Calculated properties

Crystal	System	Functional	Remark	Maximum harmonic vibrational wavenumber of H [cm⁻¹]	Bader net charge on hydrogen [e]
an O vacancy holding one H in amorphous InGaZnO4 of low density (4.75 g/cm³)	charge +1, with H bonded to In at 1.78 Å, Zn at 1.81 Å, and 2.40 Å from the nearest O	DFT-r2SCAN	a learned potential made the glass; this method's wavenumbers just missed their lab check	1608	-0.40